Computed values

When an O atom (bonded to 2 Ga and 1 Zn; 2.77 Å from the defect) at interstitial H (charge -1; as a hydroxyl; nearest metals Zn at 2.5 Å, Ga at 2.6 Å, In at 2.7 Å, Zn at 2.8 Å and Ga at 3.0 Å) in low-density a-InGaZnO4 model with ρ = 5.53 g·cm⁻³ is calculated with r²SCAN (remark: not checked against measurements; a learned potential made the glass; the structure isn't a minimum in HSE06; metals trap two of the electrons, and in HSE06 such forms are almost never as stable as charge +1; includes a lasting rearrangement of the glass; without the cell's charged background, about 0.2 eV higher per unit of positive charge; with the core hole its sign may differ), the initial-state chemical shift of the O 1s binding energy from its mean in the defect-free film is 0.39 eV and the initial-state ΔBE(O 1s) vs. the same atom without the defect is 0.23 eV.